CaB6 (calcium boride) (No. 221), (110) surface, 14.7-Å-thick slab by PBE → surface energy 2.95 J/m²
GaAlO3 (R-3), (11-20) surface, 9.8 Å film by MS2 (remark: doubtful: it includes the strain energy of another functional's geometry) → surface energy 1.87 J/m²
WMoS3Se (P3m1), neutral Mo vacancy, 24-atom cell by HSE06 → calculated gap between filled and empty levels 0.130 eV, largest spin moment on one atom 0.000 μB
CdHgI4 (No. 115), I-site Te (next to 2 Cd), 12.5% Te doping by PBEsol+D3(BJ) (remark: doubtful) → net spin moment of the cell 0.978 μB, largest spin moment on one atom 0.375 μB
GeBiSbTe4 (No. 12), 2D form, 1 ML by rev-vdW-DF2 → mean distance to the nearest neighbour 2.963 Å, height between the outermost atoms 11.00 Å, lattice constant a 4.295 Å, lattice constant b 7.452 Å
MgZnSi2N4 (Pc) by PBEsol → energy of mixing from MgSiN2 and ZnSiN2 in the Pna21 structure -3.156 meV/atom
K2Au2GeSe4, (010) slab, ~10 Å thick, indexed on the ordered crystal's axes, outermost Se replaced by S by r2SCAN → calculated smallest direct gap 1.864 eV
dhcp copper, (10-10) surface, 6.7-Å-thick slab by EAM (force field) → surface energy 1.58 J/m² [measured: Cu (Fm-3m): mean surface energy 1.725 J/m²]
Ca3BN3 (P4/mmm), (110) surface, 12.6 Å film by PET-OMat-S (machine-learned potential) → surface energy 0.57 J/m²
Ta2W (No. 123), (110) surface, 6.9-Å-thick slab by MACE-MPA-0 (machine-learned potential) → surface energy 2.68 J/m²
CrNb3S6 (No. 182), neutral antisite Cr on the Nb sublattice (site 2 of 2), 40-site supercell by PBEsol → density of states within about 0.4 eV of the Fermi level 0.282 states/eV per atom, spin polarisation near the Fermi level 51.70 %, net spin moment of the cell 13.05 μB, largest spin moment on one atom 2.593 μB
zincblende cuprous chloride, Cl-site Br, substitution level 1/16 by PBEsol (remark: doubtful: it includes the strain energy of another functional's geometry) → substitution energy 0.24 eV
HfZrC2 (No. 166), (10-10) surface, 3.8-Å-thick slab by PBE (remark: doubtful: it includes the strain energy of another functional's geometry) → surface energy 2.76 J/m²
BaZrO3 (BZO) (No. 140) by r2SCAN → lattice constant a 5.946 Å, lattice constant c 8.417 Å
RuIr2NiAl4 (No. 166) by PBEsol → energy of formation -0.82 eV per atom
Mg4SnGeSi2N8 (No. 1) by PET-OMAD-S (machine-learned potential) → energy of formation -0.93 eV per atom
Mg2SiGeN4 (No. 7) by PBE → volume 11.5 Å³ per atom
GeSb2Te4 (GST-124) (No. 160), Ge-site Al, substitution level 1/4 by LDA → calculated gap between filled and empty levels 0.000 eV
WGeSi (No. 63) by PW91 (remark: doubtful) → density of states within about 0.2 eV of the Fermi level 0.146 states/eV per atom
Ga4Al2SbAs5 (No. 156), Al-site Be (site 2 of 2), 25% Be doping by HSE06 (remark: doubtful) → net spin moment of the cell 0.500 μB, largest spin moment on one atom 0.095 μB
PdSn4 (No. 68), (110) surface, 8.4-Å-thick slab by PBEsol → work function 4.27 eV
LaCuAl3 (No. 107) by PBE → density of states within about 0.2 eV of the Fermi level 0.282 states/eV per atom
GaAl4P5 (No. 82), (100) surface, 17.3-Å-thick slab by PBE → ionization potential 5.56 eV
ε-Cu3Sn (Pmmn), (100) surface, 8.5 Å film by PBE → density of states within about 0.2 eV of the Fermi level 0.313 states/eV per atom
CoAg2Al3 (No. 156), Al-site Cd (site 3 of 3), substitution level 1/12 by SevenNet-0 (machine-learned potential) → substitution energy 1.18 eV
LiZnN, (110) film, about 10 Å thick by HSE06@PBE → electron affinity 3.17 eV
Ga2Al3As5, (100) slab, slab thickness ca. 8 Å, Miller indices {110} in the underlying cubic lattice, Sb substitution at the outermost As positions by vdW-DF → electron affinity 3.79 eV
SnGeSiN4 (No. 11), Ge-site B, 16.7% B doping by r2SCAN → lattice constant a 8.024 Å, lattice constant b 3.088 Å, lattice constant c 8.136 Å, mean distance from the doped site to its 4 nearest neighbours 1.615 Å, change in volume per atom -2.510 %
galena (lead sulphide) (No. 225), (110) surface, 8.5-Å-thick slab by PBE → surface energy 0.24 J/m²
SrAl2Si2 (No. 164), Si-site Ga, substitution level 1/12 by r2SCAN (remark: doubtful: it includes the strain energy of another functional's geometry) → substitution energy 0.45 eV
Cd5S2Se2Te (No. 119) by Stillinger-Weber (force field) → elastic constant C44 36.05 GPa, Poisson's ratio (Hill average) 0.258, longitudinal speed of sound in a polycrystal 4.144 km/s, transverse speed of sound in a polycrystal 2.366 km/s, elastic Debye temperature 258.9 K
BiSbS3, Bi-site Pb in a sheet, substitution level 1/4 by PBEsol → work function 5.96 eV